DFT results

Sr3Al2O6 (I4/mmm); GGA-PBEsol; mh* (harmonic average over directions): 1.055 m₀; GH: 73.70 GPa; Hill-averaged Young's modulus: 186.1 GPa; C11: 206.2 GPa; C12: 139.9 GPa
CaIn3Bi2 (No. 15), (100)-oriented surface, 10.6 Å thick film; HISS; theoretical Eg: 0.0 eV
K2CaBr4 (C2/m), (100) surface, 18.3 Å film; HSE; ⟨dNN⟩: 3.023 Å; slab thickness between the outermost nuclei: 16.40 Å; separation of the closest pair of atoms: 2.860 Å
ZrSeTe (No. 8); r2SCAN+D3(BJ); average DOS within approximately ±0.4 eV of the Fermi level: 0.190 states/eV per atom
PtNiGe2 (P21/m), (010) surface, 7.2 Å film; GGA-PBEsol; work function Φ: 4.8 eV
ordered GaAs0.5Sb0.5 (No. 122), point defect Se(As), substituted fraction x = 1/8; HSE (remark: doubtful: it includes the strain energy of another functional's geometry); substitutional energy: 0.7 eV
Pt5Se9Te (Cm), sheet, 1 layer; DFT-LDA (remark: doubtful); ionization energy: 5.6 eV
AgIn5Sb (No. 107), (100)-oriented surface, 6.6 Å thick film; HSE; theoretical Eg: 0.0 eV
Ba2PbRuO6 (No. 87); GGA-PBEsol; average DOS within approximately ±0.4 eV of the Fermi level: 0.336 states/eV per atom; spin polarization around the Fermi energy: 28.90 %; highest spin moment of any atom: 1.441 Bohr magnetons
tetragonal zircon BiVO4 (No. 141), point defect Hf(V), doped with 25% hafnium; GGA-PBEsol (remark: doubtful); net μ_spin per cell: 0.221 Bohr magnetons; highest spin moment of any atom: 0.026 Bohr magnetons
SrIn6Ga2 (No. 123), neutral point defect In(Sr), 36-atom host supercell; r²SCAN; mean outward relaxation of the nearest neighbours around the defect: -0.014 Å; maximum displacement of a host atom from its unrelaxed position: 0.243 Å
Sr3Pd4Sb4 (No. 71); TM; average DOS within approximately ±0.4 eV of the Fermi level: 0.476 states/eV per atom
InAl2Sb3 (No. 9), (010)-oriented surface, 6.7 Å thick film; HLE17; ionization energy: 5.9 eV
AuTlBr4 (No. 12); SG4 (remark: doubtful); mean electronic dielectric constant ε∞: 6.058; zero-frequency electronic refractive index (directional average): 2.461
ordered Ta0.5Nb0.5C (No. 10), neutral point defect Vac(Ta) (site 1 of 2), 24-atom host supercell; GGA-PBEsol; average DOS within approximately ±0.4 eV of the Fermi level: 0.309 states/eV per atom
ordered Ta0.1Nb0.9 (No. 123), (101)-oriented surface, 6.4 Å thick film; GGA-PBEsol; surface energy γ: 2.8 J/m²
In5Bi2Te (No. 42), neutral point defect Vac(Bi), 32-atom host supercell; DFT-LDA; average DOS within approximately ±0.4 eV of the Fermi level: 0.440 states/eV per atom
MnPt2Cu6 (No. 12), (100)-oriented surface, 10.5 Å thick film; r2SCAN+rVV10 (remark: not the ground state); net magnetic moment μ: 0.5 Bohr magnetons per atom
Nb4VIr5 (No. 123), (101)-oriented surface, 11.2 Å thick film; DFT-LDA; work function Φ: 4.0 eV
ordered Mg0.25Cd0.5Hg0.25Te (No. 160), (11-20)-oriented surface, 9.2 Å thick film; WC (remark: doubtful: it includes the strain energy of another functional's geometry); surface energy γ: 0.3 J/m²
ordered Cd0.4Zn0.6Se (No. 160), (11-20)-oriented surface, 6.1 Å thick film; WC; ionization energy: 5.8 eV
MoCo2 (No. 194), (10-10)-oriented surface, 4.0 Å thick film; GGA-PBEsol; average DOS within approximately ±0.2 eV of the Fermi level: 1.228 states/eV per atom; spin polarization around the Fermi energy: -4.83 %; highest spin moment of any atom: 1.056 Bohr magnetons
ordered CaIrGe0.5Si0.5 (No. 99), neutral point defect Vac(Si), 24-atom supercell, referenced to the pure elements; GGA-PBEsol; formation energy: 3.4 eV
stannite Cu2CdGeSe4, point defect Mo(Ge), substituted fraction x = 1/5; DFT-LDA (remark: doubtful: it includes the strain energy of another functional's geometry); substitutional energy: 1.3 eV